At the rev-vdW-DF2 level, PbWS2Se2 (P-3m1) shows a formation enthalpy of -0.12 eV atom⁻¹. According to PBEsol, InAl2P2Bi (Imm2) has a formation enthalpy of -0.19 eV atom⁻¹. According to revTPSS, Hf5AlC2 (P-6m2) (remark: doubtful: it includes the strain energy of another functional's geometry) has a formation enthalpy of -0.68 eV atom⁻¹. According to HSE06, ScYAsSb (R3m) has a formation enthalpy of -1.46 eV atom⁻¹.